DFT results

crystal  space group  theory  average volume per atom [A^3/atom]
AlScIn2N4  I-4m2  PET-OMat-S (machine-learned potential)  12